DFT results

W<sub>2</sub>Nb<sub>3</sub> in C2/m
functional: HSE06 hybrid DFT
remark: doubtful: it includes the strain energy of another functional's geometry
formation energy from the elements: 0.0 eV per atom